Computed values

Calculations on an indium-on-lead substitution in PbClBr (Pnma, no. 62) (1 in every 8 substituted) with LDA (remark: doubtful: it includes the strain energy of another functional's geometry) yield a substitution energy E_sub of 1.46 eV.